Simulation summary

1. initially bare α-MoO3(010), after adsorbing 5.4 HF per nm², 1.29 nm² cell: r2SCAN+rVV10 (remark: a rebuilt layer, which a real surface needn't reach; from a provisional projection; the slab may be too thin) average H–O ICOHP of added H bonded to 1 O -8.86 eV, average H–O ICOBI of added H atoms coordinated to 1 O 0.69
2. hydroxylated rutile SnO2(110), with 4.7 terminal OH and 4.7 bridging OH per nm², after adsorbing 3.1 HCl per nm², cell area 1.29 nm²: r2SCAN+rVV10 (remark: from a provisional projection; sensitive to the slab's thickness) average H–O ICOHP of added H bonded to 1 O -8.95 eV, average H–O ICOBI of added H atoms coordinated to 1 O 0.74
3. OH-terminated α-cristobalite SiO2(101) (4.9 single Si-OH per nm²) after uptake of 2.5 HCl per nm², cell area 1.63 nm²: r2SCAN+rVV10 (remark: from a provisional projection) average H–O ICOHP of added H bonded to 1 O -8.06 eV, average H–O ICOBI of added H atoms coordinated to 1 O 0.64
4. fluorinated m-HfO2(001), with 7.6 bridging F per nm², after adsorbing 7.6 HF per nm², cell area 1.05 nm²: r2SCAN+rVV10 (remark: a rebuilt layer, which a real surface needn't reach; from a provisional projection; the starting surface has a lower form) average H–O ICOHP of added H bonded to 1 O -9.24 eV, average H–O ICOBI of added H atoms coordinated to 1 O 0.75
5. (101)-oriented anatase-phase TiO2 with HF adsorbed on its previously bare surface at an areal density of 7.8 nm⁻², cell area 1.16 nm²: r2SCAN+rVV10 (remark: a rebuilt layer, which a real surface needn't reach; from a provisional projection) average H–O ICOHP of added H bonded to 1 O -8.76 eV, average H–O ICOBI of added H atoms coordinated to 1 O 0.69
6. HF-adsorbed fluorinated w-ZnO(10-10) (rearranged, with surface F, 6.0 HF/nm²), cell area 1.34 nm²: r2SCAN+rVV10 (remark: a rebuilt layer, which a real surface needn't reach; from a provisional projection) average H–O ICOHP of added H bonded to 1 O -9.51 eV, average H–O ICOBI of added H atoms coordinated to 1 O 0.76
7. rearranged configuration of a-InGaZnO4 with surface OH after HF adsorption at 3.4 molecules/nm², cell area 1.16 nm²: r2SCAN+rVV10 (remark: a rebuilt layer, which a real surface needn't reach; from a provisional projection; one patch of a glass that a learned potential made) average H–O ICOHP of added H bonded to 1 O -8.92 eV, average H–O ICOBI of added H atoms coordinated to 1 O 0.68
8. AlN(10-10), with one OH on each top Al and one H on each top N, after adsorbing 1.1 HCl per nm², cell area 0.93 nm²: r2SCAN+rVV10 (remark: from a provisional projection; the starting surface has a lower form) average H–O ICOHP of added H bonded to 1 O -9.24 eV, average H–O ICOBI of added H atoms coordinated to 1 O 0.74
9. initially clean m-ZrO2(-111) with an adsorbed HF density of 6.8 × 10¹⁴ cm⁻², cell area 1.33 nm²: r2SCAN+rVV10 (remark: a rebuilt layer, which a real surface needn't reach; from a provisional projection) average H–O ICOHP of added H bonded to 1 O -9.13 eV, average H–O ICOBI of added H atoms coordinated to 1 O 0.75
10. hydroxylated MgO(111), with 13.1 bridging OH per nm², after adsorbing 8.7 HF per nm², 0.92 nm² cell: r2SCAN+rVV10 (remark: a rebuilt layer, which a real surface needn't reach; from a provisional projection) average H–O ICOHP of added H bonded to 1 O -9.25 eV, average H–O ICOBI of added H atoms coordinated to 1 O 0.76
11. amorphous Al2O3 with 14.4 HF nm⁻² adsorbed on the clean surface, cell area 1.11 nm²: r2SCAN+rVV10 (remark: a rebuilt layer, which a real surface needn't reach; from a provisional projection; one patch of a glass that a learned potential made; the slab may be too thin) average H–O ICOHP of added H bonded to 1 O -9.27 eV, average H–O ICOBI of added H atoms coordinated to 1 O 0.74